Simulation summary

## near-interfacial C atom occupying one Si site in a stack of SiO₂ on the polar planes of 4H-SiC, 4.9 Å deep in a-SiO₂ on Si-face 4H-SiC (0001), interface 1, 4 O neighbours
HISS results
remark: one site in one model; shallow levels aren't counted
stable charge across the gap of 4H-SiC: 0.00 e